According to r2SCAN+rVV10, Cl6 Pa1 Pb1 (space group C2/m, monoclinic) has an electrons per atom (filled shells, Cl 3p) of 5.3 and a band centre from the valence band top (filled shells, Cl 3p) of -4.04 eV. At the r2SCAN+U level, Fe2 O16 P5 (space group P2/c, monoclinic) shows an electrons per atom (filled shells, Fe 3d) of 5.6, a band centre from the Fermi level (filled shells, Fe 3d) of -5.78 eV, an electrons per atom (filled shells, P 3p) of 1.1, a band centre from the Fermi level (filled shells, P 3p) of -5.70 eV, an electrons per atom (filled shells, O 2p) of 5.0 and a band centre from the Fermi level (filled shells, O 2p) of -3.09 eV. At the r2SCAN meta-GGA level, La3 O6 Sc1 (space group R-3, rhombohedral) shows an electrons per atom (filled shells, O 2p) of 4.8 and a band centre from the valence band top (filled shells, O 2p) of -1.27 eV. According to r2SCAN meta-GGA, Ba2Pd3In6 (space group P-62m) has an electrons per atom (filled shells, Ba 5p) of 5.9, a band centre from the Fermi level (filled shells, Ba 5p) of -13.70 eV, an electrons per atom (filled shells, Pd 4d) of 9.5, a band centre from the Fermi level (filled shells, Pd 4d) of -2.85 eV, an electrons per atom (filled shells, In 5s) of 1.3 and a band centre from the Fermi level (filled shells, In 5s) of -5.25 eV.